DFT results

Task: estimate the WC result for Li2SrGeS3Se [No. 8] (lattice parameters set to Li2BaGeS3Se values).
Answer: hole conductivity effective mass (directional harmonic mean) 0.883 mₑ

Task: estimate the DFT (r2SCAN) result for MoRu3 [Pmm2].
Answer: longest center-to-vertex distance in the Ru coordination polyhedron 2.768 Å

Task: estimate the r²SCAN+D3(BJ) result for Nb3TeI7 [No. 156] (+0.8% axial strain in the [11-20] direction) (remark: doubtful).
Answer: hole conductivity effective mass (directional harmonic mean) 2.123 mₑ

Task: estimate the GLLB-SC result for In2GaSe2S [No. 156] (at 1.5 gigapascals).
Answer: hole conductivity effective mass (directional harmonic mean) 0.280 mₑ